First-principles data

the reaction Rh(CH2CHCHCH2)Cp(g) + 47/2 O3(g) → Rh(s) + 9 CO2(g) + 47/2 O2(g) + 11/2 H2O(g) was studied in r2SCAN+rVV10//rev-vdW-DF2 (remark: this method missed its lab check, putting depositions too far uphill), where its electronic energy of reaction equals -91.99 eV, its Gibbs reaction energy at 200 °C, all gases at 1 bar each equals -100.81 eV, its Gibbs reaction energy at 300 °C, all gases at 1 bar each equals -102.76 eV and its Gibbs reaction energy at 400 °C, all gases at 1 bar each equals -104.65 eV.

the reaction Ru(CH3)Cp(CO)2(g) + 14 O3(g) → Ru(s) + 8 CO2(g) + 4 H2(g) + 14 O2(g) was studied in RPBE//rev-vdW-DF2 (remark: this method missed its lab check, putting depositions too far uphill), where its electronic energy of reaction equals -48.86 eV, its Gibbs reaction energy at 200 °C, all gases at 1 bar each equals -56.19 eV, its Gibbs reaction energy at 300 °C, all gases at 1 bar each equals -57.63 eV and its Gibbs reaction energy at 400 °C, all gases at 1 bar each equals -59.05 eV.

the reaction Mo((CH3)3CN)2(N(CH3)2)2(g) + 2 BH3(g) → Mo(s) + 2 BH2N(CH3)2(g) + 3 C2H4(g) + 2 HCN(g) + 3 H2(g) was studied in r2SCAN+rVV10//rev-vdW-DF2 (remark: this method missed its lab check, putting depositions too far uphill), where its electronic energy of reaction equals 3.99 eV, its Gibbs reaction energy at 200 °C, all gases at 1 bar each equals -1.57 eV, its Gibbs reaction energy at 300 °C, all gases at 1 bar each equals -2.57 eV and its Gibbs reaction energy at 400 °C, all gases at 1 bar each equals -3.57 eV.